Task: estimate the the study of doping limits (r²SCAN+rVV10, against HSE06's band edges) result for CuZn2AlS4 (I-42m).
Answer: n-type doping limit below the CBM 1.32 eV and p-type pinning energy relative to the VBM 0.42 eV

Task: estimate the the study of doping limits (r²SCAN, against HSE06's band edges) result for Zn2SnGeP4 (I-4).
Answer: n-type doping limit below the CBM 0.40 eV and p-type pinning energy relative to the VBM -0.03 eV

Task: estimate the the study of doping limits (r²SCAN, against HSE06's band edges) result for Li2MgZnN2 (R3m).
Answer: n-type doping limit below the CBM 1.10 eV and p-type pinning energy relative to the VBM 0.62 eV

Task: estimate the the study of doping limits (r²SCAN, against HSE06's band edges) result for SmLuO3 (Pnma).
Answer: n-type doping limit below the CBM 0.92 eV

Task: estimate the the study of doping limits (r²SCAN+rVV10, against HSE06's band edges) result for BiSnSe2I (Pnma).
Answer: n-type doping limit below the CBM 0.172 eV

Task: estimate the the study of doping limits (r²SCAN, against HSE06's band edges) result for TbScS3 (Pnma).
Answer: n-type doping limit below the CBM 0.19 eV, p-type pinning energy relative to the VBM -0.23 eV and lower of the n-type and p-type doping limits -0.23 eV

Q: What does the study of doping limits (r²SCAN+rVV10, against HSE06's band edges) give for In4As3P (P-43m)?
A: The n-type doping limit below the CBM is -1.13 eV and the p-type pinning energy relative to the VBM is -0.54 eV.

Q: What does the study of doping limits (r²SCAN, against HSE06's band edges) give for BeCdGe2As4 (I-4)?
A: The n-type doping limit below the CBM is 0.05 eV and the p-type pinning energy relative to the VBM is -0.03 eV.